Calculated properties

Task: estimate the GFN1-xTB (tight binding) result for monoclinic AlGa5N6 [Cm].
Answer: atomic volume 12.8 A^3/atom